Calculated properties

compound; space group; method; result
InGaF₆ (indium gallium fluoride); P3̄1c; r2SCAN; "electrons per atom (filled shells, Ga 4p) 0.6; band centre from the valence band top (filled shells, Ga 4p) -2.70 eV; electrons per atom (filled shells, F 2p) 5.6; band centre from the valence band top (filled shells, F 2p) -1.23 eV"
Ca-Mg-Ga compound Ca₅MgGa₆; Immm; r2SCAN; "electrons per atom (filled shells, Ga 4s) 1.5; band centre from the Fermi level (filled shells, Ga 4s) -5.90 eV; electrons per atom (filled shells, Ga 4p) 2.7; band centre from the Fermi level (filled shells, Ga 4p) -1.84 eV"
Gd₅O₄(SeO₃)₂Cl₃; C2/m; r2SCAN; "electrons per atom (filled shells, Cl 3p) 5.5; band centre from the valence band top (filled shells, Cl 3p) -1.45 eV; electrons per atom (filled shells, O 2p) 4.8; band centre from the valence band top (filled shells, O 2p) -2.49 eV"
Hf-Ni-Cu compound Hf₃Ni₂Cu; Cmmm; r2SCAN; "electrons per atom (filled shells, Hf 5d) 3.2; band centre from the Fermi level (filled shells, Hf 5d) -2.65 eV; electrons per atom (filled shells, Ni 3d) 8.8; band centre from the Fermi level (filled shells, Ni 3d) -2.44 eV; electrons per atom (filled shells, Cu 3d) 9.6; band centre from the Fermi level (filled shells, Cu 3d) -3.73 eV"